| compound | functional | remark | result |
|---|---|---|---|
| (100) twin grain boundary in monoclinic ZrO2 | GGA-PBEsol | not checked against measurements | grain boundary energy 0.059 J/m² |
| asymmetric 33.6° grain boundary (-2 -13 5)/(-3 -3 2) (Σ33) in bcc W | r²SCAN | not checked against measurements | grain boundary energy 2.71 J/m² |
| Σ27 (552)[1-10] symmetric tilt grain boundary in CsCl-type IrAl | r²SCAN | not checked against measurements; a lower structure may exist | grain boundary energy 1.556 J/m²; excess volume per area 0.54 Å |
| the asymmetric 45.0° grain boundary (4 -4 1)/(-1 -14 10) (Σ99) in fluorite CoSi2 | r²SCAN | not checked against measurements | grain boundary energy 1.41 J/m² |
| (21-33) twin interface in hcp Ti | r²SCAN | this method missed its lab check; a lower structure may exist; may depend on the cell's size | grain boundary energy 0.747 J/m²; excess volume per area 0.04 Å |
| Σ49 (853)[-111] symmetric tilt grain boundary in fcc Al | r²SCAN | this method missed its lab check | grain boundary energy 0.674 J/m²; excess volume per area 0.42 Å |
| the Σ37 (743)[-111] symmetric tilt grain boundary in fcc Rh | GGA-PBEsol | the same calculation in r2SCAN missed its lab check | grain boundary energy 1.536 J/m² |
| Σ27 (115)[1-10] symmetric tilt grain boundary in rock-salt TiN | r²SCAN | not checked against measurements | grain boundary energy 2.491 J/m²; excess volume per area 1.18 Å |